Within MACE-MPA-0 (machine-learned potential), monoclinic Pt3Au2Cu [C2/m] is found to have a formation energy of 0.0 eV per atom.
Within DFT (PBEsol), hcp cadmium metal is found to have a density of states within about 0.4 eV of the Fermi level of 0.241 states/eV per atom.
Neutral antisite Mg on the Zn sublattice (Mg_Zn) in trigonal Mg2ZnO3 [P-3m1] (48-atom cell, from the pure elements) was studied in r2SCAN meta-GGA, where its formation energy equals -2.9 eV.
Within LDA+SOC, a two-dimensional crystal of rhombohedral BiSbTe3 [R3m] (3 layers) is found to have a work function of 5.1 eV.
Within mBJ, Cl at the O position (Cl_O) in rocksalt strontia (1 in 16) (remark: doubtful: the moment doesn't fit the electron count, so bands are partly filled on this k-mesh) is found to have a net spin moment of the cell of 0.778 μB and a largest spin moment on one atom of 0.030 μB.
Within r2SCAN meta-GGA, a (110)-oriented surface of R-niobia (3.7 Å film) is found to have a mean distance to the nearest neighbour of 1.837 Å, a distance between the film's outermost nuclei of 2.348 Å and a shortest distance between two atoms of 1.810 Å.
A (010)-oriented surface of orthorhombic TiNiGe2 [Pmn2_1] (11.5 Å film) was studied in r²SCAN+rVV10, where its density of states within about 0.2 eV of the Fermi level equals 0.510 states/eV per atom.
A neutral Ge vacancy (site 5 of 9) in Ge9Si7 [Pm] (32-atom cell, Ge-rich) was studied in DFT (PBEsol) (remark: doubtful), where its formation energy equals 2.3 eV.
Within WC, a two-dimensional crystal of Bi2BrCl5 (remark: doubtful: it includes the strain energy of another functional's geometry) is found to have an energy of mixing from BiBr3 and BiCl3 as such sheets of 0.565 meV/atom.
Within DFT (PBE), Fe substituting for Ir in fcc Ir [Fm-3m] (1 in 27) is found to have a lattice constant a of 3.863 Å, a mean distance from the doped site to its 12 nearest neighbours of 2.711 Å and a change in volume per atom of -0.664 %.
Within SevenNet-0 (machine-learned potential), SnGeSi6O16 [C2/m] is found to have a formation energy of -2.3 eV per atom.
Within DFT (PBE), a (001)-oriented surface of silicon-III (10.0 Å film, hydrogen-capped) is found to have a distance between the film's outermost nuclei other than H of 7.817 Å and a shortest distance between two atoms other than H of 2.321 Å.
Neutral antisite Ga on the As sublattice (Ga_As) (next to 4 In) in monoclinic In2GaAsSb2 [Pm] (24-atom cell, from the pure elements) was studied in DFT (PBE) (remark: doubtful), where its formation energy equals 1.3 eV.
A (100)-oriented surface of rutile germanium oxide (11.2 Å film) was studied in DFT (PBE), where its surface energy equals 0.8 J/m².
Within DFT (PBE), the (010) surface of TiVCo2Si2 [P21/m] (7.2 Å film) is found to have a density of states within about 0.2 eV of the Fermi level of 1.075 states/eV per atom.
A (0001)-oriented surface of β-silicon nitride (4.4 Å film) was studied in PBE0@PBE, where its calculated band gap equals 3.4 eV. In experiments on bulk Si3N4 (amorphous), the band gap is 5.0 eV (298 K).
SnSi3S8 [C2] was studied in revPBE (remark: doubtful), where its mean electron effective mass equals 1.41 electron masses.
Within DFT (PBEsol), tetragonal YSc4N5 [I4/m] is found to have a lattice constant a of 7.189 Å and a lattice constant c of 4.566 Å.
Within PET-OMat-S+D3(BJ) (machine-learned potential), Ga3Al5Sb3As5 [Cm] is found to have a bulk modulus of 62 GPa.
Neutral antisite Si on the Nb sublattice (Si_Nb) in trigonal NbSi3C4 [P3m1] (32-atom cell) was studied in r2SCAN meta-GGA, where its mean outward shift of the defect site's first shell of neighbours equals -0.167 Å and its largest shift of a host atom equals 0.210 Å.
Within PET-OMat-S+D3(BJ) (machine-learned potential), cubic AlIn3N4 [P-43m] is found to have a bulk modulus of 142 GPa.
orthorhombic Ti3Co2NiSi3 [Amm2] was studied in SevenNet-0 (machine-learned potential), where its volume equals 13 Å³ per atom.
N at the S position (N_S) in cubic CoSbS (cobalt antimony sulfide) [P2_13] (1 in 8) was studied in PET-OMat-S (machine-learned potential), where its substitution energy equals 2.7 eV.
antifluorite dicalcium silicide was studied in DFT (PBEsol), where its volume equals 30 Å³ per atom.
A neutral Al vacancy (V_Al) (next to 2 As and 2 P) in triclinic Al5PSbAs3 [P1] (30-atom cell, from the pure elements) was studied in DFT (PBEsol), where its formation energy equals 4.0 eV.
Within revTPSS, In substituting for Si in NiSi2 [Fm-3m] (1 in 16) is found to have a density of states within about 0.4 eV of the Fermi level of 0.277 states/eV per atom.
Within DFT (PBEsol), As at the Ge position (As_Ge) in rhombohedral Ni4GeSi3 [R3] (1 in 4) is found to have a density of states within about 0.4 eV of the Fermi level of 0.391 states/eV per atom.
Within DFT (PBE), fcc gold is found to have a density of 18.23 g/cm³ and a mean distance from Au to its 12 nearest neighbours of 2.938 Å. In experiments on Au (Fm-3m), the density is 19.3 g/cm³ (native gold).
Within DFT (PBEsol), orthorhombic Zr2AlP [Pmn2_1] is found to have a density of states within about 0.4 eV of the Fermi level of 0.372 states/eV per atom.
Within r2SCAN meta-GGA, NaLi3F4 [Pm-3m] is found to have a mean electronic relative permittivity of 1.931, a long-wavelength refractive index (mean over directions) of 1.389 and a birefringence (extraordinary less ordinary index) of 0.000.
A (0001)-oriented surface of hexagonal CrSi2 (chromium disilicide) [P6_422] (6.3 Å film) was studied in r2SCAN meta-GGA, where its work function equals 4.2 eV. In experiments on CrSi2 (P6222), the work function is 3.9 eV (approximate mid-value of reported values).
Within DFT (PBEsol), a (001)-oriented surface of orthorhombic PtPb4 [Ccce] (10.0 Å film) is found to have a density of states within about 0.2 eV of the Fermi level of 0.604 states/eV per atom.